La on Hf's site next to Ti on Hf's site in HfZrO4 [Pc] (polar orthorhombic phase, Hf and Zr in alternate (001) planes, charge 0, spin 1/2, about C1 symmetry, nucleus: Ti with 7 O at 1.86 to 2.40 Å, part of the defect, 2.16 Å from the atom with the most spin) was studied in DFT-HSE06 (remark: not checked against measurements; a lower, rearranged state exists), where its ⁴⁷Ti quadrupolar coupling constant equals 38.9 MHz and its η equals 0.89.

A complex of a substitutional phosphorus impurity at the silicon site and a substitutional titanium impurity at the hafnium site in HfSiO4 [I41/amd, no. 141] (charge -2, spin 1/2, about C1 symmetry, nucleus: Ti with 7 O at 2.05 to 2.55 Å, part of the defect and with the most spin) was studied in DD-PBE0 on HSE06 geometries (remark: not checked against measurements), where its ⁴⁷Ti quadrupolar coupling constant equals -42.5 MHz.

Within r2SCAN on HSE06 geometries, a complex of a substitutional sulfur impurity at the oxygen site and a substitutional titanium impurity at the hafnium site in monoclinic HfO2 (charge -1, spin 1/2, on the O site with 3 Hf at a mean 2.08 Å, about C1 symmetry, nucleus: Ti with 5 O at 1.91 to 2.20 Å and 1 S at 2.31 Å, part of the defect and with the most spin) (remark: not checked against measurements) is found to have a ⁴⁷Ti quadrupolar coupling constant of 43.6 MHz.

Within DFT-HSE06, N on O's site next to Ti on Mg's site in MgO [Fm-3m] (charge +2, spin 1/2, about C2v symmetry, nucleus: Ti with 5 O at 1.98 to 2.01 Å and 1 N at 2.00 Å, part of the defect, 2.0 Å from the atom with the most spin) (remark: not checked against measurements) is found to have a ⁴⁷Ti quadrupolar coupling constant of -12.5 MHz and a η of 0.31.

A complex of a substitutional nitrogen impurity at the oxygen site and a substitutional nitrogen impurity at the oxygen site in anatase (TiO2) (charge +1, spin 1/2, about Cs symmetry, nucleus: Ti with 4 O at 1.84 to 1.93 Å and 2 N at 1.90 to 2.23 Å, 2.23 Å from the atom with the most spin) was studied in DFT-HSE06 (remark: not checked against measurements; this charge is never the stable one), where its ⁴⁷Ti quadrupolar coupling constant equals 7.04 MHz and its η equals 0.31.

Ti on Al's site in wurtzite AlN [P63mc] (charge -1, spin 1, about C3v symmetry, nucleus: Ti with 4 N at 2.07 to 2.22 Å, part of the defect and with the most spin) was studied in r2SCAN on HSE06 geometries (remark: not checked against measurements), where its ⁴⁷Ti quadrupolar coupling constant equals 5.98 MHz.